Calculated properties

With BSE on r²SCAN, we obtain for rhombohedral K₆(O₂)Br₄ (R3̄c) (element: O) a BSE core-exciton binding energy of the first O K-edge peak of 2.3 eV and an O K-edge linear dichroism of 15.12 Mb. With BSE on r²SCAN, we obtain for triclinic Ga₃OBr₅ (P1̄) (element: O) a BSE core-exciton binding energy of the first O K-edge peak of 0.9 eV and an O K-edge linear dichroism of 4.57 Mb.